Relaxed structures from a DFT study of the etch step *WF5 + *F → WF6(g) (the W is an adatom, and takes F from the terrace) on W(110) with 3.5 F per nm² on its terrace

They can include metastable forms and reference structures, such as a clean host or a free molecule. Learned potentials proposed many of the starting structures, and made any amorphous part.

A slab (F9W65), relaxed in r2SCAN+rVV10 with the first 32 atoms held:
74
Lattice="10.9511 0 0 -3.6504 10.3248 0 0 0 22.5" pbc="T T F"
W 0.913 1.291 6
W 3.65 1.291 6
W 6.388 1.291 6
W 9.126 1.291 6
W 0 3.872 6
W 2.738 3.872 6
W 5.475 3.872 6
W 8.213 3.872 6
W -0.913 6.453 6
W 1.825 6.453 6
W 4.563 6.453 6
W 7.301 6.453 6
W -1.825 9.034 6
W 0.913 9.034 6
W 3.65 9.034 6
W 6.388 9.034 6
W 0 0 8.235
W 2.738 0 8.235
W 5.476 0 8.235
W 8.213 0 8.235
W -0.913 2.581 8.235
W 1.825 2.581 8.235
W 4.563 2.581 8.235
W 7.301 2.581 8.235
W -1.825 5.162 8.235
W 0.913 5.162 8.235
W 3.65 5.162 8.235
W 6.388 5.162 8.235
W -2.738 7.744 8.235
W 0 7.744 8.235
W 2.738 7.744 8.235
W 5.475 7.744 8.235
W 2.711 3.858 10.45
W 0.925 1.282 10.489
W 3.67 1.285 10.479
W 6.393 1.292 10.466
W 9.128 1.291 10.462
W -0.027 3.881 10.459
W 5.457 3.876 10.485
W 8.179 3.881 10.47
W 1.832 6.446 10.495
W -0.908 6.453 10.503
W 4.563 6.453 10.476
W 7.291 6.458 10.492
W -1.8 9.027 10.506
W 0.942 9.026 10.475
W 3.677 9.022 10.481
W 6.417 9.052 10.457
W 0.001 0.04 12.647
W 8.227 0.037 12.614
W 4.609 2.519 12.627
W 10.045 2.515 12.599
W 7.274 2.579 12.615
W 1.741 2.655 12.583
W 3.585 5.098 12.648
W -2.706 7.707 12.638
W 1.875 10.288 12.613
W 2.817 0.004 12.694
W 0.863 5.1 12.663
W 9.069 5.092 12.658
W 6.347 5.172 12.741
W 0.06 7.812 12.675
W 5.556 7.814 12.671
W 2.767 7.729 12.761
F 2.999 1.878 14.089
F -1.329 7.653 14.247
F -2.28 10.087 14.222
F -0.514 5.257 14.258
W 4.559 6.429 14.715
F 3.434 4.801 14.832
F 6.173 5.275 14.899
F 2.952 7.584 14.924
F 5.752 7.996 14.871
F 4.546 6.402 16.627

A slab (F9W65), relaxed in r2SCAN+rVV10 with the first 32 atoms held:
74
Lattice="10.9511 0 0 -3.6504 10.3248 0 0 0 22.5" pbc="T T F"
W 0.913 1.291 6
W 3.65 1.291 6
W 6.388 1.291 6
W 9.126 1.291 6
W 0 3.872 6
W 2.738 3.872 6
W 5.475 3.872 6
W 8.213 3.872 6
W -0.913 6.453 6
W 1.825 6.453 6
W 4.563 6.453 6
W 7.301 6.453 6
W -1.825 9.034 6
W 0.913 9.034 6
W 3.65 9.034 6
W 6.388 9.034 6
W 0 0 8.235
W 2.738 0 8.235
W 5.476 0 8.235
W 8.213 0 8.235
W -0.913 2.581 8.235
W 1.825 2.581 8.235
W 4.563 2.581 8.235
W 7.301 2.581 8.235
W -1.825 5.162 8.235
W 0.913 5.162 8.235
W 3.65 5.162 8.235
W 6.388 5.162 8.235
W -2.738 7.744 8.235
W 0 7.744 8.235
W 2.738 7.744 8.235
W 5.475 7.744 8.235
W 3.655 1.277 10.44
W 2.715 3.845 10.448
W 0.9 1.299 10.5
W 6.397 1.292 10.475
W 9.114 1.31 10.515
W -0.029 3.89 10.484
W 5.466 3.869 10.47
W 8.191 3.89 10.5
W 1.83 6.441 10.472
W -0.927 6.466 10.485
W 4.564 6.453 10.465
W 7.286 6.467 10.509
W -1.822 9.046 10.458
W 0.933 9.019 10.478
W 3.673 9.019 10.482
W 6.409 9.065 10.465
W 2.721 0.022 12.618
W 8.155 0.01 12.65
W 4.559 2.512 12.591
W 1.905 2.55 12.592
W 3.588 5.094 12.636
W 0.836 5.209 12.618
W 0.055 7.748 12.601
W -3.584 10.318 12.648
W 1.781 10.293 12.593
W 7.247 2.582 12.69
W 9.986 2.683 12.69
W 6.285 5.117 12.731
W 9.106 5.191 12.682
W 2.781 7.7 12.735
W -2.721 7.805 12.682
W 5.509 7.836 12.667
F 0.774 3.486 14.099
F 10.267 1.211 14.189
F 7.686 1.245 14.296
F 8.545 6.479 14.28
W 4.56 6.426 14.703
F 3.359 4.857 14.826
F 6.175 5.262 14.88
F 2.952 7.583 14.904
F 5.689 8.044 14.86
F 4.584 6.397 16.613

A slab (F9W65), relaxed in r2SCAN+rVV10 with the first 32 atoms held:
74
Lattice="10.9511 0 0 -3.6504 10.3248 0 0 0 22.5" pbc="T T F"
W 0.913 1.291 6
W 3.65 1.291 6
W 6.388 1.291 6
W 9.126 1.291 6
W 0 3.872 6
W 2.738 3.872 6
W 5.475 3.872 6
W 8.213 3.872 6
W -0.913 6.453 6
W 1.825 6.453 6
W 4.563 6.453 6
W 7.301 6.453 6
W -1.825 9.034 6
W 0.913 9.034 6
W 3.65 9.034 6
W 6.388 9.034 6
W 0 0 8.235
W 2.738 0 8.235
W 5.476 0 8.235
W 8.213 0 8.235
W -0.913 2.581 8.235
W 1.825 2.581 8.235
W 4.563 2.581 8.235
W 7.301 2.581 8.235
W -1.825 5.162 8.235
W 0.913 5.162 8.235
W 3.65 5.162 8.235
W 6.388 5.162 8.235
W -2.738 7.744 8.235
W 0 7.744 8.235
W 2.738 7.744 8.235
W 5.475 7.744 8.235
W 0.882 1.292 10.458
W 3.618 1.267 10.455
W 6.367 1.286 10.478
W 9.1 1.294 10.474
W 0.007 3.868 10.502
W 2.745 3.861 10.492
W 5.478 3.872 10.455
W 8.211 3.883 10.498
W 4.592 6.448 10.472
W -0.88 6.452 10.507
W 1.85 6.453 10.471
W 7.332 6.481 10.454
W -1.815 9.026 10.509
W 0.922 9.022 10.494
W 3.655 9.034 10.47
W 6.392 9.038 10.463
W 10.943 0.007 12.623
W 2.655 0.079 12.594
W 4.5 2.519 12.643
W 9.129 5.117 12.638
W 2.783 7.71 12.618
W 5.504 7.795 12.613
W 1.869 10.253 12.635
W 4.542 10.316 12.62
W 9.981 2.505 12.666
W 1.808 2.557 12.664
W 7.19 2.566 12.71
W 0.985 5.218 12.663
W 3.771 5.175 12.721
W 6.469 5.229 12.664
W 0.067 7.642 12.738
W -2.745 7.776 12.653
F 0.278 9.604 14.072
F 1.32 3.866 14.241
F -1.286 3.857 14.251
F -1.4 7.517 14.265
W 5.468 3.853 14.699
F 4.347 2.221 14.824
F 7.085 2.688 14.869
F 3.852 5.011 14.888
F 6.68 5.408 14.861
F 5.449 3.834 16.608

A slab (F3W64), relaxed in r2SCAN+rVV10 with the first 32 atoms held:
67
Lattice="10.9511 0 0 -3.6504 10.3248 0 0 0 22.5" pbc="T T F"
W 0.913 1.291 6
W 3.65 1.291 6
W 6.388 1.291 6
W 9.126 1.291 6
W 0 3.872 6
W 2.738 3.872 6
W 5.475 3.872 6
W 8.213 3.872 6
W -0.913 6.453 6
W 1.825 6.453 6
W 4.563 6.453 6
W 7.301 6.453 6
W -1.825 9.034 6
W 0.913 9.034 6
W 3.65 9.034 6
W 6.388 9.034 6
W 0 0 8.235
W 2.738 0 8.235
W 5.476 0 8.235
W 8.213 0 8.235
W -0.913 2.581 8.235
W 1.825 2.581 8.235
W 4.563 2.581 8.235
W 7.301 2.581 8.235
W -1.825 5.162 8.235
W 0.913 5.162 8.235
W 3.65 5.162 8.235
W 6.388 5.162 8.235
W -2.738 7.744 8.235
W 0 7.744 8.235
W 2.738 7.744 8.235
W 5.475 7.744 8.235
W 0.912 1.282 10.461
W 3.642 1.29 10.49
W 6.393 1.285 10.479
W 9.126 1.285 10.474
W 0.011 3.87 10.475
W 2.727 3.873 10.475
W 5.477 3.869 10.465
W 8.212 3.875 10.465
W -0.904 6.454 10.49
W 1.825 6.461 10.461
W 4.563 6.458 10.475
W 7.296 6.459 10.479
W -1.818 9.031 10.513
W 0.906 9.037 10.512
W 3.645 9.041 10.482
W 6.394 9.028 10.483
W 0.012 0.002 12.63
W 9.997 2.533 12.597
W 7.286 2.58 12.633
W 4.592 2.657 12.601
W 9.099 5.086 12.601
W 3.693 5.211 12.596
W 6.403 5.164 12.633
W 2.727 7.742 12.629
W 5.5 7.755 12.643
W 4.539 10.314 12.643
W 2.706 0.142 12.674
W 1.87 2.582 12.679
W 0.867 5.16 12.68
W 0.032 7.602 12.676
W 8.186 7.75 12.7
W 1.854 10.318 12.7
F 1.379 3.879 14.288
F -1.301 7.916 14.254
F 0.386 10.139 14.251

A slab (F9W65), relaxed in r2SCAN+rVV10 with the first 32 atoms held:
74
Lattice="10.9511 0 0 -3.6504 10.3248 0 0 0 22.5" pbc="T T F"
W 0.913 1.291 6
W 3.65 1.291 6
W 6.388 1.291 6
W 9.126 1.291 6
W 0 3.872 6
W 2.738 3.872 6
W 5.475 3.872 6
W 8.213 3.872 6
W -0.913 6.453 6
W 1.825 6.453 6
W 4.563 6.453 6
W 7.301 6.453 6
W -1.825 9.034 6
W 0.913 9.034 6
W 3.65 9.034 6
W 6.388 9.034 6
W 0 0 8.235
W 2.738 0 8.235
W 5.476 0 8.235
W 8.213 0 8.235
W -0.913 2.581 8.235
W 1.825 2.581 8.235
W 4.563 2.581 8.235
W 7.301 2.581 8.235
W -1.825 5.162 8.235
W 0.913 5.162 8.235
W 3.65 5.162 8.235
W 6.388 5.162 8.235
W -2.738 7.744 8.235
W 0 7.744 8.235
W 2.738 7.744 8.235
W 5.475 7.744 8.235
W 0.908 1.291 10.508
W 3.643 1.291 10.466
W 6.384 1.296 10.484
W 9.125 1.297 10.499
W -0.003 3.868 10.489
W 2.739 3.86 10.478
W 5.462 3.883 10.497
W 8.202 3.868 10.463
W 1.834 6.445 10.478
W -0.923 6.456 10.454
W 4.539 6.455 10.477
W 7.282 6.469 10.464
W -1.817 9.037 10.452
W 0.931 9.027 10.477
W 3.665 9.031 10.492
W 6.386 9.04 10.49
W 5.481 0.005 12.604
W 4.509 2.558 12.648
W 7.37 2.575 12.644
W -1.829 5.175 12.603
W 0.897 5.216 12.588
W 6.395 5.211 12.639
W -2.715 7.74 12.606
W -0.027 7.757 12.605
W 7.331 10.227 12.635
W -0.93 10.32 12.62
W 8.174 0.079 12.665
W 1.863 2.541 12.674
W -0.946 2.718 12.687
W 3.561 5.186 12.737
W 5.472 7.7 12.737
W 2.785 7.719 12.782
F 6.063 3.467 14.058
F 9.663 0.215 14.214
F 0.423 2.518 14.252
F 3.882 4.821 14.704
F 5.829 7.917 14.723
F 2.332 8.062 14.747
W 4.054 6.885 15.219
F 5.413 5.995 16.129
F 2.7 6.183 16.265
F 4.129 8.356 16.336

A slab (F9W65), relaxed in r2SCAN+rVV10 with the first 32 atoms held:
74
Lattice="10.9511 0 0 -3.6504 10.3248 0 0 0 22.5" pbc="T T F"
W 0.913 1.291 6
W 3.65 1.291 6
W 6.388 1.291 6
W 9.126 1.291 6
W 0 3.872 6
W 2.738 3.872 6
W 5.475 3.872 6
W 8.213 3.872 6
W -0.913 6.453 6
W 1.825 6.453 6
W 4.563 6.453 6
W 7.301 6.453 6
W -1.825 9.034 6
W 0.913 9.034 6
W 3.65 9.034 6
W 6.388 9.034 6
W 0 0 8.235
W 2.738 0 8.235
W 5.476 0 8.235
W 8.213 0 8.235
W -0.913 2.581 8.235
W 1.825 2.581 8.235
W 4.563 2.581 8.235
W 7.301 2.581 8.235
W -1.825 5.162 8.235
W 0.913 5.162 8.235
W 3.65 5.162 8.235
W 6.388 5.162 8.235
W -2.738 7.744 8.235
W 0 7.744 8.235
W 2.738 7.744 8.235
W 5.475 7.744 8.235
W 0.916 1.281 10.503
W 3.649 1.285 10.472
W 6.393 1.29 10.467
W 9.135 1.291 10.462
W 0.001 3.861 10.466
W 2.719 3.886 10.481
W 5.458 3.884 10.464
W 8.214 3.872 10.472
W -0.905 6.448 10.497
W 1.837 6.439 10.508
W 4.561 6.459 10.463
W 7.315 6.453 10.474
W -1.825 9.032 10.508
W 0.916 9.027 10.478
W 3.647 9.048 10.472
W 6.389 9.042 10.494
W 5.471 0.093 12.64
W 10.014 2.549 12.609
W 4.613 2.611 12.57
W 7.327 2.631 12.598
W 6.388 5.193 12.6
W 9.099 5.175 12.619
W 5.434 7.694 12.585
W -0.029 7.81 12.648
W 2.888 0.008 12.669
W 1.793 2.562 12.667
W 0.911 5.028 12.734
W -2.686 7.72 12.712
W 2.76 7.669 12.653
W 4.574 10.294 12.675
W 7.168 10.29 12.684
W 3.615 5.191 12.769
F 2.106 1.127 14.238
F -3.114 9.106 14.274
F 3.139 10.147 14.253
F 1.532 7.7 14.426
F 0.432 5.446 14.745
F 4.034 4.902 14.787
W 2.32 5.913 15.3
F 3.63 7.026 15.968
F 2.254 4.326 16.22
F 1.259 6.697 16.626

A slab (F9W65), relaxed in r2SCAN+rVV10 with the first 32 atoms held:
74
Lattice="10.9511 0 0 -3.6504 10.3248 0 0 0 22.5" pbc="T T F"
W 0.913 1.291 6
W 3.65 1.291 6
W 6.388 1.291 6
W 9.126 1.291 6
W 0 3.872 6
W 2.738 3.872 6
W 5.475 3.872 6
W 8.213 3.872 6
W -0.913 6.453 6
W 1.825 6.453 6
W 4.563 6.453 6
W 7.301 6.453 6
W -1.825 9.034 6
W 0.913 9.034 6
W 3.65 9.034 6
W 6.388 9.034 6
W 0 0 8.235
W 2.738 0 8.235
W 5.476 0 8.235
W 8.213 0 8.235
W -0.913 2.581 8.235
W 1.825 2.581 8.235
W 4.563 2.581 8.235
W 7.301 2.581 8.235
W -1.825 5.162 8.235
W 0.913 5.162 8.235
W 3.65 5.162 8.235
W 6.388 5.162 8.235
W -2.738 7.744 8.235
W 0 7.744 8.235
W 2.738 7.744 8.235
W 5.475 7.744 8.235
W 0.918 1.293 10.459
W 3.667 1.275 10.504
W 6.389 1.282 10.482
W 9.13 1.286 10.476
W -0.002 3.876 10.474
W 2.743 3.865 10.466
W 5.457 3.886 10.482
W 8.208 3.873 10.459
W -0.913 6.449 10.462
W 1.835 6.442 10.485
W 4.541 6.457 10.468
W 7.289 6.463 10.474
W -1.824 9.039 10.48
W 0.934 9.02 10.514
W 3.654 9.028 10.493
W 6.387 9.043 10.482
W 2.628 0.008 12.624
W -0.89 2.65 12.602
W 1.836 2.555 12.602
W 7.358 2.634 12.588
W 0.892 5.173 12.611
W 6.414 5.164 12.599
W 9.115 5.182 12.624
W -2.73 7.722 12.599
W -0.014 7.688 12.649
W 5.6 0.047 12.738
W 8.202 0.085 12.657
W 4.54 2.58 12.663
W 3.623 5.127 12.749
W 5.474 7.716 12.719
W -3.614 10.303 12.657
W 2.815 7.691 12.767
F 0.248 9.405 14.036
F 9.611 0.131 14.246
F 5.112 1.374 14.295
F 3.796 4.812 14.748
F 5.849 7.83 14.707
F 2.348 8.072 14.723
W 4.038 6.868 15.22
F 5.376 5.954 16.138
F 2.672 6.237 16.294
F 4.161 8.366 16.298
